Simulation summary

Crystal	Case	Theory	Remark	Result
clean Cu(111) surface	reaction Hf(NMe2)4 → Hf(NMe2)3* + NMe2* (Hf(NMe2)4 = tetrakis(dimethylamido)hafnium) at a full inhibitor layer of 1,3-diisopropylimidazol-2-ylidene (bound by IiPr → IiPr*; 1.3 per nm²), 10 Pa gas pressure, 1.48 nm² cell	transition-state theory on optB88-vdW//r2SCAN+rVV10	not checked against measurements; an unconfirmed saddle; the inhibitors move aside, over an unknown barrier; with estimated vibrations	log10 k_fwd (k_fwd in s⁻¹, adsorbed reactant) at 250 °C -18.0
clean W(110) surface	reaction MoCp2H2 → C10H11Mo* + H* (by C-H scission; MoCp2H2 = bis(cyclopentadienyl)dihydridomolybdenum) at a full inhibitor layer of acetylacetone (enol) (bound by Hacac → C5H7O2* + ½ H2; 2.7 per nm²), 10 Pa gas pressure, 1.48 nm² cell	transition-state theory on rev-vdW-DF2//r2SCAN+rVV10	not checked against measurements; the inhibitors move aside, over an unknown barrier; with estimated vibrations	log10 k_fwd (k_fwd in s⁻¹, adsorbed reactant) at 250 °C -11.4; log10 of the backward rate constant (s⁻¹) at 250 °C 7.5; log10 of the reactive sticking probability at 250 °C -24.9